1. hydroxylated wz-ZnO(0001) at a bridging-OH density of 5.6 nm⁻², reaction O-H* + O-ZnCl* → (O)2Zn* + HCl (later ligand exchange; following O-H* + ZnCl2 → O-ZnCl* + HCl; the grafted Zn is bonded to one O and one OH of the surface), in-plane supercell area of 1.08 nm²: r2SCAN+rVV10 (remark: the polar slab has an unscreened field) d(Zn–O) of the new bond in the product 1.75 Å
2. hydroxylated bixbyite Y2O3(111), with 3.1 bridging OH per nm², reaction O-H* + ZnEt2 → O-ZnEt* + C2H6 (first ligand exchange), 1.94 nm² cell: r2SCAN+rVV10 d(Zn-O) of the new bond, product 1.91 Å
3. α-cristobalite SiO2(101) slab with 4.9 single Si–OH groups per square nanometer of surface, reaction La-O-H* + ZnEt2 → La-O-ZnEt* + C2H6 (next cycle's ligand exchange; following O-H* + LaCp3 → O-La(C5H5)2* + CpH and then O-La(C5H5)2* + H2O → O-La(C5H5)(OH)* + CpH and then O-La(C5H5)(OH)* + H2O → O-La(OH)2* + CpH; the grafted La is bonded to two O and two OH of the surface), in-plane supercell area of 1.63 nm²: r2SCAN+rVV10 (remark: the starting surface has a lower form) d(Zn–O) of the new bond in the product 1.97 Å